Computed values

| Formula | Symmetry | System | Method | Workfunction [eV] |
|---|---|---|---|---|
| HfTiCSi | Pmn2₁, orthorhombic | (100) facet, thickness t = 7.6 Å | DFT (PBEsol) | 3.30 |